Computed values

Calculations on CaGe(BO3)2 in R-3, no. 148 with HSE06 yield an E_f of -2.5 eV atom⁻¹.
With r2SCAN, we obtain for Ba6Hf4Nb4O19 in I4/mmm an E_f of -3.3 eV atom⁻¹.
Calculations on Ta4Mo3C8 in I4/mmm, no. 139 with r2SCAN yield an E_f of -0.1 eV atom⁻¹.
With r²SCAN+rVV10, we obtain for Rb3ScBr6 in P21/c an E_f of -2.0 eV atom⁻¹.